First-principles data

Task: estimate the PET-OMat-S+D3(BJ) (machine-learned potential) result for ZrSn₂S₂Se₄ [Cm].
Answer: average volume per atom 24.5 Å³ per atom

Q: What does vdW-DF-cx give for Ir₇Hg [Fm3̄m]?
A: The average volume per atom is 14.7 Å³ per atom.

Task: estimate the r²SCAN+rVV10 result for Sn₄SeS₃ [Cm] (Cm configuration, 40% heteroatomic pairs).
Answer: average volume per atom 24.9 Å³ per atom

Task: estimate the MACE-MPA-0 (machine-learned potential) result for FeNi2Ga [P4/mmm].
Answer: average volume per atom 12.1 Å³ per atom